crystal, symmetry, functional, result
low-temperature GaLiO6Si2 clinopyroxene, -, r2SCAN+SOC, r²SCAN energy gap with spin-orbit interaction 5.43 eV
PaOBr, R-3m, HSE06 hybrid DFT, calculated Eg 1.06 eV
NaTlBr3, C2/c, r2SCAN+rVV10, calculated smallest same-k valence-to-conduction gap with SOC 1.59 eV
MoO(PO4), Pnma, HSE06 hybrid DFT, calculated Eg^dir 2.33 eV
rhombohedral Se3Te4Y8Zn, R-3m, r2SCAN+rVV10, "ħω_p (intraband, unscreened) 2.82 eV; smallest principal Drude plasma energy ħω_p 2.32 eV; first (lowest) plasmon energy 15.89 eV; localised surface plasmon Q factor (−ε1/ε2) for 633 nm light 0.04; fraction of incident sunlight absorbed by an opaque specimen 55 %; luminous transmittance T_lum for a 10 nm thin film 59 %"
cubic potassium hexabromopalladate(IV), -, r2SCAN+rVV10, formation energy -1.11 eV per atom
tetragonal GaIn2Sc3, P4/mmm, r2SCAN meta-GGA, volume 21.0 Å³ per atom
rhombohedral CaLa3, R-3m, r2SCAN meta-GGA, shortest La–La distance 3.73 Å; shortest Ca–Ca distance 3.80 Å